Simulation summary

Crystal, Case, Theory, Remark, Result
rutile TiO2 with 1 La for Ti and 1 Ta for Ti in 8 formula units, "lowest arrangement found, stress-free, space group P1", PBEsol, not checked against measurements; the rutile cell is partly reconstructed, "lowest zone-centre optical mode frequency (24-atom cell, LO–TO splitting neglected) 61 1/cm; frequency of the hardest optical Γ mode in the 24-atom cell with no LO-TO correction 875 1/cm"
perovskite SrTiO3:Ba (3 Ba_Sr per 4 f.u.), "lowest arrangement found, (001) film at -1% biaxial strain, space group Pm", PBEsol, not checked against measurements; functionals give different space groups; for one orientation of the dopants, "lowest zone-centre optical mode frequency (20-atom cell, LO–TO splitting neglected) 68 1/cm; frequency of the hardest optical Γ mode in the 20-atom cell with no LO-TO correction 787 1/cm"
"(La, Al) co-substituted perovskite SrTiO3 (1 La on Sr sites and 1 Al on Ti sites per 4 formula units)", "energetically preferred among sampled configurations, mechanically free, P1 structure", PBEsol, not checked against measurements, "lowest zone-centre optical mode frequency (20-atom cell, LO–TO splitting neglected) 45 1/cm; frequency of the hardest optical Γ mode in the 20-atom cell with no LO-TO correction 809 1/cm"
anatase TiO2 supercell of 16 formula units with 1 Y substituting for Ti and 1 F for O, "configuration: lowest-energy found, stress: none, space group: Pm", PBEsol, not checked against measurements, "lowest zone-centre optical mode frequency (48-atom cell, LO–TO splitting neglected) 59 1/cm; frequency of the hardest optical Γ mode in the 48-atom cell with no LO-TO correction 823 1/cm"
Al-doped rutile TiO2 with 2 Al replacing Ti and 1 O vacancy per 8 formula units, "most energetically favorable configuration examined, (101) film epitaxially constrained to the MoO2 lattice, symmetry P1", PBEsol, not checked against measurements, "lowest zone-centre optical mode frequency (23-atom cell, LO–TO splitting neglected) 69 1/cm; frequency of the hardest optical Γ mode in the 23-atom cell with no LO-TO correction 844 1/cm"
"(Mg, La) co-substituted perovskite SrHfO3 (1 Mg on Hf sites and 2 La on Sr sites per 8 formula units)", "energetically preferred among sampled configurations, mechanically free, P1 structure", PBEsol, not checked against measurements, "lowest zone-centre optical mode frequency (40-atom cell, LO–TO splitting neglected) 62 1/cm; frequency of the hardest optical Γ mode in the 40-atom cell with no LO-TO correction 793 1/cm"
rutile TiO2 with 1 Sc for Ti and 1 Sb for Ti in 8 formula units, "lowest arrangement found, stress-free, space group C2/m", PBEsol, not checked against measurements, "lowest zone-centre optical mode frequency (24-atom cell, LO–TO splitting neglected) 67 1/cm; frequency of the hardest optical Γ mode in the 24-atom cell with no LO-TO correction 800 1/cm"
superlattice of alternating (001) layers of perovskite SrTiO3 and BaTiO3, "1 and 3 cation planes in turn, stress-free, space group Cm", PBEsol, not checked against measurements, "lowest zone-centre optical mode frequency (40-atom cell, LO–TO splitting neglected) 73 1/cm; frequency of the hardest optical Γ mode in the 40-atom cell with no LO-TO correction 797 1/cm"
a (111) superlattice of perovskite SrTiO3 and LaScO3, "3 and 1 cation planes in turn, stress-free, space group P1", PBEsol, not checked against measurements, "lowest zone-centre optical mode frequency (40-atom cell, LO–TO splitting neglected) 48 1/cm; frequency of the hardest optical Γ mode in the 40-atom cell with no LO-TO correction 800 1/cm"
"anatase TiO2:Al,Mo (2 Al and 1 Mo at Ti sites, 8-formula-unit cell)", "minimum-energy configuration among those examined, no residual stress, sp. gr. Cm", PBEsol, not checked against measurements, "lowest zone-centre optical mode frequency (24-atom cell, LO–TO splitting neglected) 74 1/cm; frequency of the hardest optical Γ mode in the 24-atom cell with no LO-TO correction 848 1/cm"
perovskite SrTiO3 with 1 Ba for Sr in 4 formula units, "(001) film at +2% biaxial strain, space group Pm", PBEsol, not checked against measurements; functionals give different space groups; for one orientation of the dopants, "lowest zone-centre optical mode frequency (20-atom cell, LO–TO splitting neglected) 43 1/cm; frequency of the hardest optical Γ mode in the 20-atom cell with no LO-TO correction 802 1/cm"
rutile TiO2 with 1 Ti replaced by In and 1 by Ta in a supercell of 8 formula units, "energetically preferred among sampled configurations, mechanically free, P1 structure", PBEsol, not checked against measurements; functionals give different space groups, "lowest zone-centre optical mode frequency (24-atom cell, LO–TO splitting neglected) 39 1/cm; frequency of the hardest optical Γ mode in the 24-atom cell with no LO-TO correction 826 1/cm"
anatase TiO2 with 1 Sc for Ti and 1 Ta for Ti in 8 formula units, "lowest arrangement found, stress-free, space group P-42m", PBEsol, not checked against measurements, "lowest zone-centre optical mode frequency (24-atom cell, LO–TO splitting neglected) 51 1/cm; frequency of the hardest optical Γ mode in the 24-atom cell with no LO-TO correction 865 1/cm"
Ruddlesden-Popper Sr2TiO4 with 2 Pb for Sr in 4 formula units, "lowest arrangement found, stress-free, space group P-1", PBEsol, not checked against measurements, "lowest zone-centre optical mode frequency (28-atom cell, LO–TO splitting neglected) 58 1/cm; frequency of the hardest optical Γ mode in the 28-atom cell with no LO-TO correction 801 1/cm"
rutile-structured TiO2, "(100) epilayer at 25% of the lattice-matching strain for MoO2, SG C2", PBEsol, not checked against measurements; its symmetry isn't settled, "lowest zone-centre optical mode frequency (24-atom cell, LO–TO splitting neglected) 11 1/cm; frequency of the hardest optical Γ mode in the 24-atom cell with no LO-TO correction 794 1/cm"
rutile TiO2 with 2 Al for Ti and 1 O vacancy in 16 formula units, "lowest arrangement found, (001) film at +2% biaxial strain, space group Cm", PBEsol, not checked against measurements; the rutile cell can't hold a distortion that may lower it, "lowest zone-centre optical mode frequency (47-atom cell, LO–TO splitting neglected) 39 1/cm; frequency of the hardest optical Γ mode in the 47-atom cell with no LO-TO correction 865 1/cm"
perovskite modification of SrSnO3, "(111) epilayer with +2% biaxial strain, sp. gr. P21/c", PBEsol, not checked against measurements, "lowest zone-centre optical mode frequency (20-atom cell, LO–TO splitting neglected) 92 1/cm; frequency of the hardest optical Γ mode in the 20-atom cell with no LO-TO correction 681 1/cm"
rutile TiO2 with 2 Al for Ti and 2 Ta for Ti in 8 formula units, "lowest arrangement found, stress-free, space group Imma", PBEsol, not checked against measurements, "lowest zone-centre optical mode frequency (24-atom cell, LO–TO splitting neglected) 54 1/cm; frequency of the hardest optical Γ mode in the 24-atom cell with no LO-TO correction 846 1/cm"
"anatase TiO2:Sc,Mo (2 Sc and 1 Mo at Ti sites, 16-formula-unit cell)", "stress-free P-4m2 cell, most stable atomic arrangement found", PBEsol, not checked against measurements, "lowest zone-centre optical mode frequency (48-atom cell, LO–TO splitting neglected) 28 1/cm; frequency of the hardest optical Γ mode in the 48-atom cell with no LO-TO correction 850 1/cm"
anatase TiO2:Zr (6 Zr_Ti per 8 f.u.), "single SQS, zero stress, space group P-1", PBEsol, not checked against measurements, "lowest zone-centre optical mode frequency (24-atom cell, LO–TO splitting neglected) 39 1/cm; frequency of the hardest optical Γ mode in the 24-atom cell with no LO-TO correction 803 1/cm"
anatase TiO2 supercell of 8 formula units with 2 Y substituting for Ti and 2 Cl for O, "stress-free P-1 cell, most stable atomic arrangement found", PBEsol, not checked against measurements; functionals give different forms of the anatase cell, "lowest zone-centre optical mode frequency (24-atom cell, LO–TO splitting neglected) 57 1/cm; frequency of the hardest optical Γ mode in the 24-atom cell with no LO-TO correction 788 1/cm"
F-substituted anatase TiO2 with 4 F on the O sublattice and 1 vacancy on the Ti sublattice per 8 f.u., "energetically preferred among sampled configurations, mechanically free, P2 structure", PBEsol, not checked against measurements, "lowest zone-centre optical mode frequency (23-atom cell, LO–TO splitting neglected) 68 1/cm; frequency of the hardest optical Γ mode in the 23-atom cell with no LO-TO correction 814 1/cm"
8-formula-unit perovskite CaTiO3 cell containing 1 Ga in place of Ti and 1 H on interstitial sites, "energetically preferred among sampled configurations, mechanically free, P1 structure", PBEsol, not checked against measurements, "lowest zone-centre optical mode frequency (41-atom cell, LO–TO splitting neglected) 57 1/cm; frequency of the hardest optical Γ mode in the 41-atom cell with no LO-TO correction 3285 1/cm"
rutile TiO2 with 2 In for Ti and 2 interstitial H in 8 formula units, "lowest arrangement found, stress-free, space group Ima2", PBEsol, not checked against measurements, "lowest zone-centre optical mode frequency (26-atom cell, LO–TO splitting neglected) 72 1/cm; frequency of the hardest optical Γ mode in the 26-atom cell with no LO-TO correction 3490 1/cm"
rutile TiO2 with 2 In for Ti and 2 interstitial Li in 8 formula units, "lowest arrangement found, stress-free, space group C2", PBEsol, not checked against measurements, "lowest zone-centre optical mode frequency (26-atom cell, LO–TO splitting neglected) 59 1/cm; frequency of the hardest optical Γ mode in the 26-atom cell with no LO-TO correction 820 1/cm"
rocksalt MgO/BeO (110) superlattice, "cation planes per layer: 3/1, stress: 0, space group: Pm", PBEsol, not checked against measurements, "lowest zone-centre optical mode frequency (16-atom cell, LO–TO splitting neglected) 215 1/cm; frequency of the hardest optical Γ mode in the 16-atom cell with no LO-TO correction 903 1/cm"
"anatase TiO2:La,P (1 La and 1 P at Ti sites, 8-formula-unit cell)", "energetically preferred among sampled configurations, mechanically free, P1 structure", PBEsol, not checked against measurements; the anatase cell is probably only metastable; the anatase cell is partly reconstructed, "lowest zone-centre optical mode frequency (24-atom cell, LO–TO splitting neglected) 56 1/cm; frequency of the hardest optical Γ mode in the 24-atom cell with no LO-TO correction 1070 1/cm"
perovskite PrAlO3, "stress-free, space group R-3c", PBEsol, not checked against measurements, "lowest zone-centre optical mode frequency (20-atom cell, LO–TO splitting neglected) 46 1/cm; frequency of the hardest optical Γ mode in the 20-atom cell with no LO-TO correction 756 1/cm"
rutile (100) TiO2/HfO2 SL, "space group P2, fully relaxed cell, 3/1 cation-plane repeat", PBEsol, not checked against measurements, "lowest zone-centre optical mode frequency (48-atom cell, LO–TO splitting neglected) 50 1/cm; frequency of the hardest optical Γ mode in the 48-atom cell with no LO-TO correction 816 1/cm"
rutile TiO2 with 2 Ti replaced by La and 1 by Mo in a supercell of 8 formula units, "energetically preferred among sampled configurations, mechanically free, P1 structure", PBEsol, not checked against measurements; the rutile cell is partly reconstructed, "lowest zone-centre optical mode frequency (24-atom cell, LO–TO splitting neglected) 73 1/cm; frequency of the hardest optical Γ mode in the 24-atom cell with no LO-TO correction 868 1/cm"
rutile TiO2 with 4 Ta for Ti and 1 Ti vacancy in 16 formula units, "lowest arrangement found, stress-free, space group C2", PBEsol, not checked against measurements; the rutile cell can't hold a distortion that may lower it, "lowest zone-centre optical mode frequency (47-atom cell, LO–TO splitting neglected) 56 1/cm; frequency of the hardest optical Γ mode in the 47-atom cell with no LO-TO correction 890 1/cm"
rutile (100) TiO2/GeO2 SL, "3 + 1 cation planes per period, cell relaxed to zero stress, P2/m", PBEsol, not checked against measurements, "lowest zone-centre optical mode frequency (24-atom cell, LO–TO splitting neglected) 66 1/cm; frequency of the hardest optical Γ mode in the 24-atom cell with no LO-TO correction 797 1/cm"